Simulation summary

Within MACE-MPA-0 (machine-learned potential), NiAlCu12Ti2 (#42) is found to have a ΔEf of -0.06 eV per atom.
Within DFT (r2SCAN), Co4Al3Ga (Im-3m) is found to have a ΔEf of -0.45 eV per atom.
Within DFT (PBEsol), SrBaS3 (#109) is found to have a ΔEf of -1.67 eV per atom.
Within DFT (PBEsol), Sn2Au7Rb3Cs (#160) is found to have a ΔEf of -0.30 eV per atom.